First-principles data

formula	space group	case	theory	remark	result
PtPd2Te3Se3	P3m1	-	BEEF-vdW	doubtful: it includes the strain energy of another functional's geometry	E_form -0.27 eV atom⁻¹
KMgCuTe2	P2/c	-	DFT (PBEsol)	-	electron band mass 0.53 m_e
La6C2InSb	Fm-3m	-	hybrid DFT (HSE06)	-	average DOS within approximately ±0.2 eV of the Fermi level 0.377 states/eV per atom; modulus of rigidity (Hill average) 46.28 GPa; Young's modulus E in the Hill approximation 112.4 GPa; C11 142.5 GPa; C12 27.22 GPa; C44 39.94 GPa
NaCu2LaP2	P-3m1	-	DFT (r2SCAN)	-	volume 19.0 Å³ per atom
C8H5ClAs4	P-1	-	PET-OMat-S+D3(BJ) (machine-learned potential)	doubtful: it relaxed to a cell whose proportions differ from the given one's by over 8%; without LO-TO splitting	highest Γ-point phonon frequency 3098 cm^-1
carbon diselenide (CSe2)	Pbcn	-	r²SCAN+rVV10	-	volume 29.0 Å³ per atom
In4N2PAs	Aem2	-	PET-MAD-S 1.6 (machine-learned potential)	-	E_form -0.14 eV atom⁻¹
SnIn2Se2Te2	Imm2	-	DFT (PBEsol)	-	volume 28.1 Å³ per atom
Ti2Cl3Br3	Amm2	-	HSE06+D3(BJ)	-	computed Eg^dir 1.576 eV
LaAu2Li2	I4/mmm	-	hybrid DFT (HSE06)	-	C33 71.36 GPa; C44 18.07 GPa; polycrystalline Poisson's ratio ν (Hill average) 0.334; longitudinal wave speed cL in a polycrystal 2.949 km s⁻¹; polycrystalline transverse sound velocity 1.472 km s⁻¹; elastic Debye temperature θD 177.0 K
antiperovskite Ba3SnO	Pm-3m	+3% uniaxial deformation along [001], cell otherwise fixed	DFT (PBEsol)	-	total energy per atom referenced to zero strain 5.881 meV/atom; uniaxial stress (+ tensile, − compressive) 2.067 GPa
Mg2TaN3	C2/c	+0.75% axial strain in the [010] direction	mBEEF	-	electron band mass 0.64 m_e